formula, space group, system, theory, remark, result
HfO2, Pca21, "Si on Hf's site next to a vacancy of O, charge -3, spin 1/2, on the O site with 3 Hf at a mean 2.10 Å, about C1 symmetry, nucleus: Hf with 7 O at 2.06 to 2.26 Å, 5.48 Å from the atom with the most spin", r2SCAN on HSE06 geometries, the electron may be partly the host's own, atomic spin population (Voronoi partitioning) 0.008 electrons
Ge, Fd-3m, "interstitial Ti at the perfect screw dislocation, Burgers vector 1/2⟨110⟩, line along ⟨110⟩, core structure: glide set, reconstructed with a double period, one defect per 16.1 Å of line", HSE06 on r2SCAN geometries, "the same calculation in r2SCAN missed its lab check in Si; the core shifts or is rebuilt, so it depends on the defects' spacing; an electronic state is unsure", binding energy to the dislocation (positive = attractive) at a Fermi level 0.17 eV above the VBM 0.75 eV; binding energy to the dislocation (positive = attractive) at a Fermi level 0.42 eV above the VBM 1.17 eV
reaction CoCl2* → CoCl* + Cl* on Si-terminated CoSi2(111) precovered with 9.0 Cl per nm², -, surface cell area 1.12 nm², harmonic transition-state theory on r2SCAN+rVV10//rev-vdW-DF2, "the same calculation in rev-vdW-DF2 missed its lab check on clean surfaces' barriers; the saddle has no imaginary mode on a rigid slab; the surface itself rearranges; the layer rearranges into a higher form than its reference, and a lower one may exist; may include a further rebuilding of the surface; any barrier to entering the layer is left out; the saddle is mainly another motion than the bond's breaking", "common logarithm of the reaction probability per surface collision from the gas phase at 300 °C, layer blocking not included -8.7"
beta-silicon nitride, P63/m, "Ir_{Si} center, charge -1, spin 1, about Cs symmetry, nucleus: Si with 4 N at 1.66 to 1.76 Å, 2.98 Å from the atom with the most spin, mean of 2 alike", r2SCAN on HSE06 geometries, the ground state is unsure; the isotropic part lacks core polarization, ²⁹Si Fermi contact term -8.17 MHz; axial spin-dipolar term b of the ²⁹Si A-tensor (A∥ = a_iso + 2b) 0.66 MHz
"Al(CH3)2I on η2-CuAl(001), Al/Cu termination, axes chosen so that b < c < a", -, -, optB88-vdW//rev-vdW-DF2, the same calculation in rev-vdW-DF2 missed its lab check on binding energies, harmonic Gibbs free energy of adsorption at 10 Pa and 200 °C -0.37 eV; harmonic Gibbs free energy of adsorption at 10 Pa and 300 °C -0.09 eV; harmonic Gibbs free energy of adsorption at 10 Pa and 400 °C 0.19 eV
low quartz (silica), -, "Zr_{Si}–H_{i} pair, total spin moment of 1 μB in the 0 charge state and 0 μB in the -1 charge state, with a metastable structure in the 0 charge state", HSE06 hybrid DFT, "one charge is never the lowest (negative U); one vibration describes it poorly; such barriers missed their lab check, and real ones can be far lower", classical electron capture barrier at charge 0 from the configuration coordinate diagram 0.16 eV; Marcus barrier height for electron trapping at the defect with charge 0 0.15 eV
transition state for conversion of BCl3 and CH3C(O)OH into BCl2OC(CH3)(O) and HCl by homogeneous vapor-phase protonolysis, -, singlet pathway, ωB97X-D3(BJ), -, incipient H–Cl bond distance 1.40 Å; Mayer bond order (MBO) of the H–Cl bond being formed 0.72
h-boron nitride, -, "O_{N}–O_{N} pair, at the measured lattice, charge 0, C1 symmetry, atom: the defect's O with the longer distance to its nearest B, with 2 B as neighbours", r2SCAN meta-GGA, -, on-site IFC along the stiffest principal axis (rest of the lattice fixed) 53.1 eV/Å²; self-force constant along the middle principal axis with the rest of the lattice frozen 28.1 eV/Å²; smallest eigenvalue of the on-site force-constant matrix with all other atoms held fixed 6.30 eV/Å²